Computed values

Cu5SiAsS7 (P21) / HSE06 / calculated band gap 1.5 eV
arsenic trisulfide (Pmn2$_1$), phosphorus on the sulfur site (PS) / the study of a defect (r2SCAN+rVV10, against HSE06's band edges) / defect's formation energy in mid-gap, under the growth that favours it 2.08 eV
MgIr$_5$PtZnGa$_4$ (Imm2) / r²SCAN / net magnetic moment 0.0 μB per atom
Y$_2$Hf$_3$ (Pbcm) / r²SCAN / volume 27 Å³ per atom
Ti3TaNi12 (P-6m2) / r²SCAN / formation energy -0.4 eV per atom
CaYHf$_2$N$_4$ (R$\bar{3}$m) / r²SCAN / formation energy -1.9 eV per atom
MgZn$_8$As$_2$Se$_6$ (Imm2) / r2SCAN+rVV10 / net magnetic moment 0.0 μB per atom
ordered Hf$_{2.25}$Ti$_{2.75}$Si$_3$ (P$\bar{6}$2m), interstitial nitrogen atom (N$_{\mathrm{i}}$) / r²SCAN / binding energy of one added N atom 4.09 eV / volume that one added N atom takes up -1.5 Å³
BaRh$_2$SiAs (Cmcm) / r²SCAN / density 7.00 g/cm³ / energy above competing phases 62 meV/atom / cohesive energy 5.03 eV/atom / states at Fermi level 0.53 per eV per atom
TlIn$_{16}$Se$_7$S$_{16}$ (Pmm2) / HSEsol / net magnetic moment 0.0 μB per atom
scandium(III) selenide (R$\bar{3}$m) / r2SCAN+D4 / density 4.46 g/cm³ / energy above competing phases 68 meV/atom [expt.: Sc2Se3 (Sc2S3 type, orthorhombic, Fddd): density = 4.55 g/cm³ (298 K)]
Ti2WPb (P4/nmm) / GGA-PBEsol / formation energy 0.0 eV per atom
MgHf18N12S15 (Cm) / r²SCAN / bulk modulus 118 GPa
Rb$_2$In$_4$Se$_7$ (P31c) / r2SCAN+rVV10 / formation energy -0.9 eV per atom
Mg$_2$SnI$_6$ (P$\bar{3}$1m), (0001)-oriented surface / r2SCAN+rVV10 / ionization potential 5.9 eV
La2BeB7 (P4bm) / r²SCAN / density 5.12 g/cm³ / energy above competing phases 69 meV/atom / cohesive energy 5.99 eV/atom / states at Fermi level 0.17 per eV per atom
Tl$_2$ZnSiS$_4$ (I$\bar{4}$) / r2SCAN+rVV10 / formation energy -0.7 eV per atom
triple perovskite barium nickel niobate / HSE06 / calculated least direct gap 4.47 eV
KAg$_2$SbO$_4$ (P4$_1$22) / r²SCAN / net magnetic moment 0.0 μB per atom
Cu$_9$Mg$_2$GaSn$_4$Te$_{16}$ (P$\bar{4}$) / r²SCAN / volume 29 Å³ per atom
ScZr$_2$Ni$_2$ (R$\bar{3}$), (21$\bar{3}$4)-oriented surface, treated as non-magnetic / r²SCAN / work function 3.6 eV
titanium monoboride (Immm) / r²SCAN / density 4.46 g/cm³ / energy above competing phases 92 meV/atom / cohesive energy 6.24 eV/atom / states at Fermi level 0.41 per eV per atom [expt.: TiB (Pnma): cohesive energy = 279 kcal/mol (298 K); TiB (orthorhombic, Pnma): density = 4.56 g/cm³ (theoretical (X-ray) density)]
Ag3Zr2O6 (P63/mcm) / r²SCAN / density 5.29 g/cm³ / cohesive energy 5.34 eV/atom / states at Fermi level 0.433 per eV per atom
TaNb$_{29}$O$_{31}$ (P4), (001)-oriented surface / r²SCAN / surface energy 1.5 J/m²
ThAl2Ge2 (P-3m1), (01-12) surface / r²SCAN / work function 3.8 eV
Cu$_3$Ta$_4$O$_{12}$ (Im$\bar{3}$), (321)-oriented surface / r²SCAN / surface energy 1.3 J/m²
La$_2$N$_3$ (I$\bar{4}$3d) / r²SCAN / density 7.06 g/cm³ / energy above competing phases 116 meV/atom / cohesive energy 5.57 eV/atom
In$_2$SeS$_2$ (R3m) / r2SCAN+rVV10 / net magnetic moment 0.0 μB per atom
HfVO3 (R-3), (0001) surface / r2SCAN+U / surface energy 1.2 J/m²
Ti$_3$Cr$_2$Tc$_2$ (R$\bar{3}$m), (10$\bar{1}$4)-oriented surface / r²SCAN / surface energy 2.6 J/m²
strontium hexagallate (P6$_3$/mmc), (0001)-oriented surface / r²SCAN (remark: may be polar) / surface energy 1.4 J/m²
Ba$_4$ZnO$_5$ (Imm2) / r²SCAN / density 6.03 g/cm³ / cohesive energy 4.88 eV/atom